DFT results

Compound; Symmetry; Case; Theory; Result
TiZrNi2; Amm2; -; WC; theoretical electronic band gap 0.00 eV
tetragonal Al3GaP2N2; No. 139; -; DFT-HSE06; E_form -0.05 eV/atom
chalcopyrite CuBSe2; -; under uniaxial strain of -4.5% in the [001] direction; DFT-r2SCAN; "lattice parameter a 5.377 Å; c 9.235 Å; calculated density 5.779 g cm⁻³; average nearest-neighbor distance 2.155 Å; shortest Cu–neighbor distance in the first coordination shell 2.391 Å; longest Cu–neighbour distance in the first coordination sphere 2.391 Å"
monoclinic In2Ga5N4As3; No. 8; -; DFT-PBEsol; min. optical phonon freq. at Γ (imag. as negative) 53.63 cm-1